First-principles data

When CuRuTaO6 (Pc) is calculated with r2SCAN+U, the nearest neighbours (Ru–O) is 1.90 Å, the nearest neighbours (Ta–O) is 1.92 Å and the nearest neighbours (Cu–O) is 1.97 Å.